* AlN (aluminium nitride), Sr on the Al site, q = +2, S = 3/2, approximate Cs symmetry: r2SCAN on HSE06 geometries (remark: the ground state is unsure) total spin-up minus spin-down population of the Al atoms -0.01 electrons, total spin-up minus spin-down population of the N atoms 2.87 electrons, total spin-up minus spin-down population of the Sr atoms 0.15 electrons
* diamond-cubic Ge (space group Fd-3m), C on Ge's site next to interstitial H, at the measured lattice, charge 0, spin 1/2, about C3v symmetry, nucleus: Ge with 4 Ge at 2.44 to 2.45 Å, 7.74 Å from the atom with the most spin, mean of 3 alike: HSE net spin within the atom's Voronoi cell 0.008 electrons, s-orbital spin population in the atom's PAW sphere 0.001 electrons, p-projected spin magnetization within the atom's PAW sphere 0.003 electrons
* an O vacancy near the interface of amorphous Al2O3 on amorphous SiO2, 0.9 Å into the amorphous SiO2 from interface 1, total charge 0, reaction: Si-Si + H2O → Si-OH + H-Si: r2SCAN+rVV10 (remark: one path at one site in one model; an end point may not be fully relaxed; not checked against measurements) formation energy of the initial state from the neutral site and gas-phase H₂O -0.54 eV
* 3C-carborundum, Fe on the Si site, 3C polytype, charge +2, spin 1, about Td symmetry, nucleus: Si with 4 C at 1.88 to 1.89 Å, 5.34 Å from the atom with the most spin, mean of 12 alike: HSE (remark: may be spin-contaminated) net spin within the atom's Voronoi cell 0.001 electrons, p-projected spin magnetization within the atom's PAW sphere 0.001 electrons
* amorphous In₂O₃, In atom (bonded to 6 O; 3.37 Å from the defect) at interstitial H (charge +1; as a hydroxyl; nearest metals In at 2.5 Å, In at 2.6 Å, In at 2.6 Å, In at 3.0 Å and In at 3.4 Å): LAK on r2SCAN geometries (remark: such values missed their lab check, which had only other elements; a learned potential made the glass; the sign means little, as η is near 1) ¹¹⁵In NQCC (C_Q) 122 MHz
* Ge monovacancy near the interface between Al₂O₃ and Ge(001), in Ge, 3.3 Å from interface 1 (upper Ge(001) face in contact with Al₂O₃), site coordinated by 4 Ge: HSE (remark: one site in one model) net spin magnetic moment in charge state -2 0.00 μ_B, smallest Ge-Ge interatomic distance across the vacant site (charge state -2) 3.11 Å
* uncovered (100) face of Si₀.₅Ge₀.₅, reconstructed into asymmetric dimers with primitive (2×2) periodicity, surface Si atom (bonded to Si and 2 Ge, and to P of the adsorbate; 0.7 Å below the adsorbate-free surface's top heavy atom) beside intact adsorbed PH3, adsorbate coverage of 0.82 per nm²: r2SCAN ΔSCF on r2SCAN+rVV10 geometries (remark: its lab check passed, but had no case like this; one random arrangement of the alloy) binding energy Eb of the silicon 2p3/2 level with respect to the vacuum level of the surface without adsorbates (calibrated to one measured line) 104.64 eV, ΔEB(Si 2p3/2) relative to the substrate line 0.43 eV, Si 2p3/2 initial-state shift vs. the substrate line 0.28 eV, Si 2p3/2 XPS shift due to final-state effects, measured from the substrate's own peak 0.15 eV
* O_i near Al₂O₃/Ga-terminated GaAs(001), 2.4 Å into the GaAs from interface 2, the lower cation-terminated (001) face of GaAs against Al2O3, bonded to 1 As + 1 Ga at charge 0, bonded to 4 Ga at charge -2: r²SCAN (remark: one site in one model; its depth differs with its charge; the same calculation in HSE06 missed its lab check) effective electron correlation energy, U_eff, of the defect in charge state -1 -2.35 eV
* h-boron nitride (space group No. 194), C–vacancy defect pair (C_B–Va_N), at the measured lattice, charge -1, spin 1/2, about C1 symmetry, nucleus: B with 2 N at 1.41 to 1.45 Å and 1 C at 1.55 Å, 1.55 Å from the atom with the most spin: HSE (remark: this charge is never the stable one; in a test radical the isotropic part was over 25% off the all-electron value) isotropic ¹¹B hyperfine coupling constant -17.9 MHz, dipolar hyperfine coupling T of ¹¹B (A∥ = a_iso + 2T) 3.39 MHz
* H_i near the interfaces of the HfO₂/SiO₂/Si(001) stack, d = 1.3 Å into a-SiO₂ from interface #1, Si(001) (upper face)/SiO₂, CN = 1 (to Si) for q = +1, CN = 1 (to Si) for q = -1: TASK (remark: one site in one model; its rebonding leaves an atom further out short of a bond; not converged with the cell's size; the same calculation in HSE06 missed its lab check) (+1/-1) charge transition level above the Si VBM 0.11 eV
* α-cristobalite SiO2(101) with 4.9 single silanols per nm², reaction O-Mn(iPr-amd)* + H2S → O-Mn(SH)* + HiPr-amd (co-reactant's ligand exchange; following O-H* + Mn(iPr-amd)2 → O-Mn(iPr-amd)* + HiPr-amd; the grafted Mn is bonded to one O and one OH of the surface; iPr-amd = N,N'-diisopropylacetamidinato), 1.63 nm² cell: r2SCAN+rVV10 zero-point vibrational contribution to the activation energy out of the adsorbed precursor state -0.04 eV, ZPE correction to the transition state energy, referenced to the separated reactants 0.04 eV, ZPE contribution to the adsorption energy of the precursor state before reaction 0.07 eV, ΔZPE of reaction (separated reactants → separated products) 0.17 eV
* hydroxylated monoclinic HfO2(-111), with 2.3 terminal OH and 2.3 bridging OH per nm², band of the bend of OH bonded to two Hf (the 3rd highest in wavenumber of 5 such; 2 modes per cell) at the reacting site after the step O-H* + TiCl4 → O-TiCl3* + HCl, 1.3 nm² cell: r2SCAN+rVV10 (remark: such values missed their lab check in r2SCAN+rVV10; the product may have lower forms) intensity-weighted mean harmonic frequency 923 1/cm, harmonic band position after H → D exchange 671 1/cm
* H₃O⁺-mediated Ta–O bond hydrolysis in TaO(OH)₂–OTaO(OH)₂ (Ta₂O₅ cluster model) in aqueous solution, hydrolytic pathway, 1 M etchant, 3 added explicit waters: ωB97M-V/SMD//B3LYP-D4 (remark: this method missed its lab check; includes the metal's uptake of water; the metal may hold too few waters; forms with a further bridge, which can be much lower, were left out) free energy of the pre-reaction complex with respect to the isolated reactants at 25 °C -102.4 kJ mol⁻¹, activation free energy ΔG‡ for breaking the Ta-O bond at 25 °C (referenced to infinitely separated reactants) -34.7 kJ mol⁻¹, Gibbs free energy change from the separated reactants to the product complex at 25 °C -44.4 kJ mol⁻¹
* amorphous Si4O5N2, reaction Si-O + HBr → Si-Br + H-O of one molecule with one Si-O bond, at one 1.64 Å bond picked for a low transition state and for a low product, with the attacked Si bonded to 3 O and 1 N, and the leaving O to 2 Si at an angle of 94° to the bond: transition-state theory on r2SCAN+rVV10 (remark: not checked against measurements; a learned potential made the glass; rough, as the saddle's unstable mode wasn't resolved; no tunnelling or back reaction) log10 of the pre-exponential factor in s⁻¹ at 900 °C, including the zero-point contribution 11.7
* β-gallium sesquioxide (space group No. 12), Li–vacancy defect pair (Li_Ga–Va_O), O site with 3 Ga neighbours at a mean 1.91 Å and Ga site with 6 O neighbours at a mean 2.00 Å, magnetic moment 1 μ_B at q = -1 and 0 μ_B at q = -2, metastable configuration at q = -2: r²SCAN (remark: one charge is never the lowest (negative U); the host also self-traps holes; such barriers missed their lab check, and real ones can be far lower) Marcus-theory energy barrier to hole capture, initial charge -2 0.26 eV
* monoclinic zirconium(IV) oxide, Sr–vacancy defect pair (Sr_Zr–Va_O), charge +1, spin 1/2, on the O site with 3 Zr at a mean 2.09 Å, about C1 symmetry, nucleus: Zr with 7 O at 2.04 to 2.19 Å, 2.17 Å from the atom with the most spin: r2SCAN on HSE06 geometries (remark: this charge is never the stable one; the isotropic part lacks core polarization; in a test radical the isotropic part was over 25% off the all-electron value) axial hyperfine parameter b of ⁹¹Zr (defined by A∥ = a + 2b) -0.71 MHz
* HfF₄ in its bulk form (space group C2/c), etch reaction HfF4(s) + 2 Hdmae(g) → HfF2(dmae)2(g) + 2 HF(g) (dmae = 2-dimethylaminoethoxide): r2SCAN+rVV10 net reaction energy per atom removed 2.33 eV
* the reaction Ru(CO)4* → Ru(CO)3* + CO* on Ru/Si-terminated CsCl-type RuSi(110) precovered with 16.5 Ru per nm², 0.97 nm² cell: harmonic transition-state theory on r2SCAN+rVV10//rev-vdW-DF2 (remark: the same calculation in rev-vdW-DF2 missed its lab check on clean surfaces' barriers; the program warned about an electronic state; may be too fast, as any rise to the separated fragments isn't counted) reactive sticking coefficient at 300 °C (log10) 0.0
* abstraction SiH₂Cl₂(g) + GeH₃(g) → SiH₂Cl(g) + GeH₃Cl(g): ωB97M-V//ωB97X-D3(BJ) Eckart transmission coefficient for the highest-energy transition state at 100 °C 1, Eckart transmission coefficient for the highest-energy transition state at 200 °C 1, Eckart transmission coefficient for the highest-energy transition state at 300 °C 1, Eckart transmission coefficient for the highest-energy transition state at 400 °C 1
* reaction Sc(Me-amd)Cp2* → ScCp2* + Me-amd* on Al/Sc-terminated Al3Sc(111) precovered with 2.5 CH3CH(CH2)CH3 per nm², 2.03 nm² cell, Me-amd: N,N'-dimethylacetamidinate: rev-vdW-DF2 (remark: the barrier may be far too high, as the path may not begin at the reactant's lowest pose) Sc-N separation at the saddle point for the dissociating bond 2.84 Å, ν_imag of the transition state (magnitude, slab frozen) 106 1/cm, q_Bader(ads) at the TS -1.54 e, zero-point vibrational energy correction to the forward reaction barrier -0.08 eV
* amorphous In-Ga-Zn oxide (In:Ga:Zn = 1:1:2), Zn atom (with a share of the trapped electrons; neighbours O at 1.97 and 2.09 Å; nearest metal Ga at 2.42 Å; 1.5 Å from the defect) at an O vacancy with one H 3.4 Å away (charge -1; as H on metal; the missing O was bonded to 1 Ga and 3 Zn; the metals nearest to the vacant site are Zn at 1.5 Å, Ga at 1.6 Å, Zn at 2.8 Å, Zn at 3.3 Å and Zn at 3.4 Å): LAK on r2SCAN geometries (remark: such values missed their lab check; a learned potential made the glass; metals trap two of the electrons, and in HSE06 such forms are almost never as stable as charge +1) ⁶⁷Zn quadrupole coupling C_Q (eQV_zz/h) 43.3 MHz, asymmetry parameter η of the electric field gradient tensor 0.52
* vapor-phase oxidative addition (OA) step Ir(CH₂CHCH₂)(CO)₃ + CH₄ → IrH(CH₂CHCH₂)(CH₃)(CO)₃: ωB97X-D3(BJ) ΔS of reaction at 1 bar and 298 K -126.1 J/(mol K), zero-point energy correction to the reaction enthalpy 3.6 kJ mol⁻¹
* Ga diffusion along the Σ5 (310)[001] symmetric tilt grain boundary in fcc Rh: GGA-PBEsol (remark: the same calculation in r2SCAN missed its lab check) activation energy Q for diffusion parallel to [13̄0], incl. any defect formation 1.65 eV
* a-In–Ga–Zn–O with cation ratio In:Ga:Zn = 2:1:1, In atom (bonded to 6 O; 3.26 Å from the defect) at an O vacancy holding one H (charge -1; as H on metal; the missing O was bonded to 1 In and 2 Ga; nearest metals Ga at 1.9 Å, Ga at 2.0 Å, In at 2.3 Å, In at 3.0 Å and Zn at 3.5 Å): LAK on r2SCAN geometries (remark: such values missed their lab check, which had only other elements; a learned potential made the glass; it may ionize in a larger cell; metals trap two of the electrons, and in HSE06 such forms are almost never as stable as charge +1) ¹¹⁵In NQCC (C_Q) -169 MHz
* reaction Mo(PhMe)2* → Mo(cyclo[C(CH2)CHCHCHCHCH])(PhMe)* + H* on Mo(110) precovered with 9.1 O per nm², surface cell area 1.75 nm²: r2SCAN+rVV10//rev-vdW-DF2 (remark: the same calculation in rev-vdW-DF2 missed its lab check on clean surfaces' barriers; the barrier may be too high, as the path starts above the reactants' lowest state; the layer rearranges into a higher form than its reference, and a lower one may exist) activation barrier for the back reaction starting from separately adsorbed products 3.00 eV
* aqueous-phase reaction of OH⁻/N(CH₃)₄⁺ with the low-k OSG model cluster Si(OSiH₃)₂(OH)–CH₃ that breaks the Si–C bond, microsolvated by 3 additional H2O, c(preassociated etchant) = 1 mol/L, associative path: ωB97M-V/SMD//B3LYP-D4 (remark: this method missed its lab check; B3LYP-D4 and ωB97M-V disagree, so the saddle may be misplaced) largest free energy barrier at 25 °C measured from the reactants or any preceding minimum 139.1 kJ mol⁻¹, log10 of the per-bond transition state theory rate in s⁻¹ at 25 °C with 1 M preformed etchant complex -11.6
* missing gallium atom with 3 added H near the interface of amorphous SiO₂ on amorphous InGaZnO₄, d_int = 2.6 Å (in a-InGaZnO₄, from interface #1): HSE (remark: one site in one model; the glass itself may hold the carrier; the passivant doesn't stay bonded at the defect; includes a wider rearrangement of the stack; an unsure charge correction; this method missed its lab check) (+6/+5) charge transition level above the VBM of amorphous InGaZnO₄ 0.02 eV, (+5/+2) charge transition level above the VBM of amorphous InGaZnO₄ 0.81 eV
* ZnTe (zinc telluride), Ge on the Zn site, spin-polarized, total moment 0 μB at charge state +2 and 1 μB at charge state +1: HISS + one-dimensional multiphonon theory with HSE06 coupling (remark: other routes probably dominate; depends on where the coupling is taken; such values missed their lab check badly, and real capture can be far faster) σp(T = 300 K) for direct multiphonon capture of a hole at a defect of charge +1 8.6e-21 cm²
* a-In–Ga–Zn–O with cation ratio In:Ga:Zn = 1:3:2, O atom (bonded to 1 In, 1 Ga and 1 Zn at 1.92 to 2.05 Å), quenched sample no. 8, free of defects: r²SCAN (remark: such values missed their lab check; a learned potential made the glass) NQCC C_Q for ¹⁷O 3.57 MHz, asymmetry parameter η of the electric field gradient tensor 0.72
* Si3H8 adsorbed on Si-terminated IrSi(011) (axes b < a < c) precovered with 2.5 CH2CHCH2 per nm², 1.57 nm² cell: optB88-vdW//rev-vdW-DF2 (remark: the same calculation in rev-vdW-DF2 missed its lab check on clean surfaces; it may split as it lands; an adsorbed state may be short-lived; it binds differently on the clean surface) E_ads − E_ads(clean surface), positive if weaker 0.04 eV
* wurtzite GaN (space group P63mc), interstitial W, charge +1, spin 1/2, about Cs symmetry, nucleus: W with 3 N at 1.81 to 2.16 Å and 4 Ga at 2.34 to 2.71 Å, part of the defect and with the most spin: DD-PBE0 on HSE06 geometries (remark: transition-metal guests' couplings missed their lab check; the orbital term is left out, and may be large; the isotropic part lacks core polarization) ¹⁸³W anisotropic HFCC (A∥ − A_iso)/2 10.8 MHz
* uncovered Ir(111) surface, reaction WF6 → WF5* + F* (dissociative adsorption), 1.02 nm² surface cell: RPBE//r2SCAN+rVV10 (remark: not checked against measurements) adsorption energy before reaction, E(adsorbed) − E(separated) 0.34 eV, product energy referenced to the separated reactants 1.73 eV, energy of reaction from isolated reactants to product, at the best site identified 1.57 eV